{"formula": "pseudomorphic Ge on Si(001)", "case": "Si atom (bonded to 2 Si at 2.35 Å and 2 Ge at 2.38 Å; 0.7 Å into the Si from the interface) in a stack", "xc": "r²SCAN ΔSCF on HSE06 geometries", "remark": "atoms' shifts narrowly missed their lab check; one small model of the interface; the frozen core made Si's shifts 12% too large in test molecules", "silicon 2p binding energy minus its average over the interior of the Si layer [eV]": 0.02}
{"formula": "bare, unpassivated (10-10) AlN", "case": "surface Al atom (bonded to 3 N, and to N of the adsorbate; 0.1 Å above the adsorbate-free surface's top heavy atom) beside intact adsorbed SiMe3(NMe2), adsorbed at an areal density of 1.08/nm²", "xc": "r²SCAN on r²SCAN+rVV10 geometries", "remark": "at best metastable, as a reacted form is lower", "Bader atomic charge q(Al) in the electronic ground state [e]": 2.40, "QTAIM charge of Al in the presence of the core hole, including the hole's charge [e]": 2.65}
{"formula": "amorphous InGaZnO4 of low density (5.24 g/cm³)", "case": "Zn atom (bonded to 4 O; 3.91 Å from the defect) at an O vacancy (charge 0; the missing O was bonded to 2 In and 1 Ga; nearest metals In at 1.7 Å, In at 1.8 Å, Ga at 2.2 Å, Ga at 2.9 Å and In at 3.4 Å)", "xc": "HSE06 on r²SCAN geometries", "remark": "such values missed their lab check; a learned potential made the glass", "electric quadrupole interaction constant C_Q(⁶⁷Zn) [MHz]": 28.9}
{"formula": "initially unpassivated copper (111) surface with oxygen adsorbed to an areal density of 18.2 atoms/nm²", "case": "reaction 1/2 O2(g) → O(surface), 0.66 nm² surface cell", "xc": "r²SCAN+rVV10", "remark": "this method missed its lab check; a rebuilt layer, which a real surface needn't reach; r2SCAN+rVV10's magnetism here may be an artefact", "integral reaction energy at this coverage, averaged from zero coverage [eV]": -1.54, "mean reaction energy between 13.7 nm⁻² and this coverage [eV]": -1.33}
{"formula": "gaseous WCl4Br⁻", "case": "triplet, anion of: bromotetrachlorotungsten", "xc": "ωB97M-V//ωB97X-D3(BJ)", "remark": "the singlet is spin-contaminated, so the true gap is probably about twice this", "ΔE_elec(singlet − triplet) [eV]": 0.34}
{"formula": "a free-standing (001) film of 2 cation layers cut from polar orthorhombic (Pca21) HfO2", "case": "polar axis c, with 1 × (OH⁻ added on the positive face and H⁺ added on the negative face) per 26 Å² cell", "xc": "r²SCAN+rVV10", "remark": "not checked against measurements", "⟨d_bond⟩ in cation layer 1 from the P+ face [Å]": 2.073, "⟨d_bond⟩ in cation layer 2 from the P+ face [Å]": 2.090}
{"formula": "dissociative electron attachment to gas-phase SnFBr3 yielding SnBr3⁻ + F", "xc": "ωB97M-V//ωB97X-D3(BJ)", "remark": "not checked against measurements", "E_th (thermochemical, 0 K) [eV]": 0.52}
{"formula": "the gas-phase silylation Ni(CH2CHCH2)Cp + SiH4 → Ni(SiH3)Cp + CH3CHCH2", "xc": "ωB97M-V//ωB97X-D3(BJ)", "remark": "not checked against measurements", "enthalpy of reaction at 298 K [kJ/mol]": 63.1, "ΔG_r at 1 bar and 100 °C [kJ/mol]": 33.9, "ΔG_r at 1 bar and 200 °C [kJ/mol]": 26.5, "ΔG_r at 1 bar and 300 °C [kJ/mol]": 19.2, "ΔG_r at 1 bar and 400 °C [kJ/mol]": 12.0}
{"formula": "subsurface interstitial N under the Rh(111) surface", "case": "1.8 N atoms/nm², most stable site 2.15 to 4.3 Å deep", "xc": "rev-vdW-DF2", "largest host-lattice atomic displacement u_max [Å]": 0.14, "host-lattice distortion energy E_dist [eV]": 0.64}
{"formula": "fluorite-type PtAl2", "sg": "Fm-3m", "case": "r2SCAN structure", "xc": "LAK", "average carrier speed at the Fermi level [×10⁵ m/s]": 11.2}
{"formula": "a Si dangling bond (backed by two Si and one O) near the interface of HfO2/SiO2 on Si(001)", "case": "0.5 Å into the Si from interface 4, the lower (001) face of Si against SiO2, total charge 0, reaction: Si-H + H′2 → Si-H′ + HH′", "xc": "RPBE", "remark": "one path at one site in one model; the same calculation in HSE06 missed its lab check", "reverse barrier [eV]": 2.26}
{"formula": "bare, unpassivated (100) TiN", "case": "surface N atom (bonded to 5 Ti, and to Mo of the adsorbate; 0.1 Å below the adsorbate-free surface's top heavy atom) beside the adsorbed product of the step MoO2Cl* → MoO2* + Cl* (earlier: MoO2Cl2 dissociates at its bond to Cl), adsorbed at an areal density of 0.86/nm²", "xc": "r²SCAN on r²SCAN+rVV10 geometries", "remark": "the product may have lower forms", "Bader atomic charge q(N) in the electronic ground state [e]": -1.63, "QTAIM charge of N in the presence of the core hole, including the hole's charge [e]": -1.40}
{"formula": "reaction NbCp(CO)4(g) + Si2Cl6(g) + 23/6 H2(g) → NbSi2(s) + 5/3 CH3CCH(g) + 4 CO(g) + 6 HCl(g)", "xc": "r²SCAN+rVV10//rev-vdW-DF2", "remark": "this method missed its lab check, putting depositions too far uphill", "reaction energy from total electronic energies [eV]": 9.26, "reaction free energy ΔG(T = 200 °C, p_i = 1 bar for each gas) [eV]": 4.66, "reaction free energy ΔG(T = 300 °C, p_i = 1 bar for each gas) [eV]": 3.75, "reaction free energy ΔG(T = 400 °C, p_i = 1 bar for each gas) [eV]": 2.85}
{"formula": "Cl-terminated Ge(111) (one Cl per surface Ge atom)", "case": "etch step (*Ge)3GeCl + NH3(g) → (*Ge)3Ge(NH2) + HCl(g) (NH3 replacing Cl), 1.25 nm² surface cell", "xc": "r²SCAN+rVV10", "remark": "its k-points omit Γ, so the gap may be too wide; other bonds change too", "top of the slab's occupied states relative to vacuum at the end of the step, with any evolved gas removed [eV]": -6.07, "lowest unoccupied energy level of the slab relative to vacuum after the reaction step and removal of any gaseous product [eV]": -4.69}
{"formula": "Al on Zr's site in a stack of amorphous ZrO2 between TiN(001) electrodes with 5.2 more O per nm²", "case": "distance to the outermost electrode plane 8.4 Å, interface 1, in am-ZrO2, coordination 6 O, sheet density 8.6×10¹³ cm⁻²", "xc": "r²SCAN", "remark": "one site in one model", "equilibrium defect charge state at the electrode's Fermi level [e]": -1, "defect-to-electrode electron transfer (Bader charge analysis)": -0.34, "net atomic charge of Al from Bader analysis [e]": 2.58, "d(Al–O), shortest bond of the Al atom [Å]": 1.76}
{"formula": "gas-phase reaction Al(C2H5)2(MeCp) → Al(C2H5)(MeCp)(CH2) + CH3", "xc": "optB88-vdW//PBE0-D3(BJ)", "remark": "not checked against measurements", "reaction enthalpy at 298 K [kJ/mol]": 333.2}
{"formula": "NMe3 adsorbed on α-quartz SiO2(0001) with 9.7 geminal silanols per nm²", "case": "molecular adsorption, coverage 0.70 nm⁻²", "xc": "RPBE-D3//r²SCAN+rVV10", "remark": "the same calculation in r2SCAN+rVV10 missed its lab check", "electronic adsorption energy ΔE_ads, exothermic negative [eV]": -0.70}
{"formula": "second intermediate (IM2) in the aqueous-phase, H3PO4-promoted hydrolysis of the Si-N bond of silicon nitride modeled as the cluster SiF3-NHSiH3", "case": "3 further explicit waters, etchant at 1 mol/L, associative path; at this point: adduct", "xc": "B3LYP-D4/C-PCM", "d(Si–N) for the bond to the leaving group [Å]": 1.924, "interatomic distance between Si and O in the new bond [Å]": 1.662, "bond angle between the newly attached and departing groups [degrees]": 87}
{"formula": "HfO2 film on the GaN(0001) substrate", "case": "Hf atom (bonded to 3 O at 1.97 to 2.11 Å and 3 N at 2.24 to 2.31 Å; 0.5 Å into the amorphous HfO2 from the interface at the N face (000-1) of GaN) in a stack", "xc": "r²SCAN ΔSCF on HSE06 geometries", "remark": "atoms' shifts narrowly missed their lab check; one small model of the interface; the frozen core made Hf's shifts 21% too large in test molecules", "Hf 4f XPS peak shift towards higher binding energy from the average position inside the amorphous HfO2 [eV]": -0.29}
{"formula": "aqueous species Ga(C2H7NO)(C2H8NO)(OH)(H2O)2³⁺", "case": "octahedral, singlet, ligand bound by 2 alcohol OH and 1 amine N, protonated at amine N and coordinated alcohol O ×2; ligand, in any protonation state: ethanolamine", "xc": "ωB97M-V/SMD//B3LYP-D4 with 12 explicit outer waters", "summed IAO partial charge of the outer waters [e]": 0.61}
{"formula": "bare W(110)", "case": "reaction MoOF4 → MoOF3* + F*, 1.13 nm² cell", "xc": "r²SCAN+rVV10", "remark": "not checked against measurements; other bonds change too", "reaction energy to the adsorbed products, relative to the separated reactants [eV]": -4.86}
{"formula": "zinc-blende gallium arsenide", "case": "complex of a N-for-As substitution and an interstitial H atom, charge state +1", "xc": "r²SCAN", "remark": "such values missed their lab check; one k-point can split like atoms by about 0.3 eV", "ΔE_B(As 3d) relative to the perfect crystal (initial state, mean of 4 atoms 3.9 Å from the defect centre) [eV]": 0.23, "ΔE_B(As 3d) relative to the perfect crystal (initial state, mean of 3 atoms 4.0 Å from the defect centre) [eV]": 0.41, "ΔE_B(As 3d) relative to the perfect crystal (initial state, mean of 3 atoms 4.1 Å from the defect centre) [eV]": 0.17}
{"formula": "pristine β-Ga2O3(010)", "case": "C atom (in C2H6N; bonded to 3 H and N; one of 2 alike) of the adsorbed product of the step SiMe3(NMe2) → SiMe3* + NMe2*, adsorbed at an areal density of 0.73/nm²", "xc": "r²SCAN ΔSCF on r²SCAN+rVV10 geometries", "remark": "not checked against measurements; the surface is metastable, as it has a lower form; the product may have lower forms", "C 1s core-electron binding energy (CEBE) relative to that of C with 3 H and one N as bonded neighbours in the free Me3SiNMe2 molecule [eV]": -0.08, "initial-state C 1s CLS (ref.: C bonded to 3 H and N in gas-phase DMATMS) [eV]": 1.14, "C 1s XPS shift, final-state part (ref. C bonded to 3 H and 1 N in SiMe3(NMe2) gas) [eV]": -1.22}
{"formula": "rutile titanium dioxide", "sg": "P42/mnm", "case": "F-for-O substitution, charge 0, spin 1/2, about Cs symmetry, nucleus: Ti with 6 O at 1.92 to 2.00 Å, 3.5 Å from the atom with the most spin", "xc": "r²SCAN on HSE06 geometries", "net spin within the atom's Voronoi cell [electrons]": 0.031}